Simulation summary

| crystal | space group | case | functional | remark | result |
|---|---|---|---|---|---|
| MgW4AlC2 | No. 187 | - | r2SCAN+SOC | - | average DOS within approximately ±0.2 eV of the Fermi level 0.496 states/eV per atom |
| Y2Ir2In | No. 71 | +3% (100) biaxial strain, out-of-plane dimension fixed | r2SCAN | - | average DOS within approximately ±0.2 eV of the Fermi level 0.705 states/eV per atom; strain-induced change in total energy 28.85 meV atom⁻¹; avg. in-plane stress (+ = tension) 6.547 GPa |
| TaZn2Si | No. 123 | - | optB88-vdW | - | average DOS within approximately ±0.2 eV of the Fermi level 0.493 states/eV per atom; average band velocity magnitude at E_F 5.690 10⁵ m/s |
| Ca2Cu2NAs | No. 187 | - | HSE06 | - | average DOS within approximately ±0.2 eV of the Fermi level 0.042 states/eV per atom |
| BaCd3Te4 | No. 65 | - | r2SCAN | - | average DOS within approximately ±0.2 eV of the Fermi level 0.497 states/eV per atom |
| NiAg2In | No. 139 | at the lattice parameters of AuAg2In | HISS | - | average DOS within approximately ±0.2 eV of the Fermi level 0.282 states/eV per atom; degree of spin polarisation around E_F -5.48 %; largest single-site spin moment (m_max) 0.989 μB |
| MgScPt2Ga2 | No. 164 | - | r2SCAN+rVV10 | - | average DOS within approximately ±0.2 eV of the Fermi level 0.403 states/eV per atom |
| TbMn2B2 | No. 139 | - | r2SCAN | not the ground state | average DOS within approximately ±0.2 eV of the Fermi level 1.302 states/eV per atom; degree of spin polarisation around E_F -70.94 %; largest single-site spin moment (m_max) 6.019 μB |